{"formula": "in-layer H interstitial defect in free-standing ML 1T-ZrSe2", "xc": "r2SCAN+rVV10", "remark": "depends on the cell's size; the same atoms are lower as another defect; not checked against measurements", "binding energy of the free neutral atom to the sheet (positive if bound) [eV]": 0.97}
{"formula": "isolated Si adatom on an unsupported MoSi2N4 monolayer", "xc": "r2SCAN+rVV10", "remark": "not checked against measurements", "binding energy of the free neutral atom to the sheet (positive if bound) [eV]": 0.81}
{"formula": "an adatom of Cl on free-standing monolayer 2H-WTe2", "xc": "rev-vdW-DF2", "remark": "not checked against measurements", "binding energy of the free neutral atom to the sheet (positive if bound) [eV]": 1.59}
{"formula": "isolated Pt adatom on an unsupported GaS monolayer", "xc": "rev-vdW-DF2", "remark": "not checked against measurements", "binding energy of the free neutral atom to the sheet (positive if bound) [eV]": 3.75}
{"formula": "adatom of Pt on free-standing pentagonal monolayer PdSe2", "xc": "rev-vdW-DF2", "remark": "the same atoms are lower as another defect; depends on the cell's size; not checked against measurements", "binding energy of the free neutral atom to the sheet (positive if bound) [eV]": 4.14}
{"formula": "F-adatom defect on free-standing monolayer SnSe in the puckered phase", "xc": "rev-vdW-DF2", "remark": "a carrier spreads over the cell; its spin or shape changed in this method; not checked against measurements", "binding energy of the free neutral atom to the sheet (positive if bound) [eV]": 3.75}
{"formula": "adatom of Zr on free-standing monolayer ZrNCl (β)", "xc": "DFT-HSE06", "remark": "depends on the cell's size; the same atoms are lower as another defect; not checked against measurements", "binding energy of the free neutral atom to the sheet (positive if bound) [eV]": 2.64}
{"formula": "an adatom of Ni on free-standing monolayer antimonene (buckled honeycomb)", "xc": "r2SCAN+rVV10", "remark": "not checked against measurements", "binding energy of the free neutral atom to the sheet (positive if bound) [eV]": 3.90}